Simulation summary

| Formula | Space group | Functional | Lowest Γ-point phonon frequency excluding acoustic modes (imaginary reported as negative) [cm⁻¹] |
|---|---|---|---|
| LiAg3I4 (lithium silver iodide) | #121 | GFN1-xTB (tight binding) | 45.71 |